{"formula": "V3LaO9", "sg": "P2_1/m, no. 11", "xc": "derived from a search for surface states (r2SCAN)", "remark": "may differ on a face or cut of like energy", "share of the crystal's semilocal gap that the face keeps [%]": 93}
{"formula": "ZnMg2As2", "sg": "P3m1, no. 156", "xc": "derived from a search for surface states (r2SCAN)", "remark": "a learned potential puts a cut that couldn't be used 0.22 J/m² lower", "share of the crystal's semilocal gap that the face keeps [%]": 88}
{"formula": "Bi2Te2O7", "sg": "C2/m, no. 12", "xc": "derived from a search for surface states (r2SCAN)", "share of the crystal's semilocal gap that the face keeps [%]": 99}
{"formula": "Ga2Ag2Te3S", "sg": "C2, no. 5", "xc": "derived from a search for surface states (r2SCAN+rVV10)", "remark": "may differ on a face or cut of like energy", "share of the crystal's semilocal gap that the face keeps [%]": 100}
{"formula": "InZn3AgS5", "sg": "P1, no. 1", "xc": "derived from a search for surface states (r2SCAN)", "remark": "may differ on a face or cut of like energy; a learned potential puts a cut that couldn't be used 0.09 J/m² lower", "share of the crystal's semilocal gap that the face keeps [%]": 86}
{"formula": "Al2Mg3N4", "sg": "C2/c, no. 15", "xc": "derived from a search for surface states (r2SCAN)", "share of the crystal's semilocal gap that the face keeps [%]": 62}
{"formula": "gamma-elemental boron", "xc": "derived from a search for surface states (r2SCAN)", "remark": "may differ on a face or cut of like energy", "share of the crystal's semilocal gap that the face keeps [%]": 41}
{"formula": "cubic barium tin oxide", "sg": "Pm-3m, no. 221", "xc": "derived from a search for surface states (r2SCAN)", "share of the crystal's semilocal gap that the face keeps [%]": 36}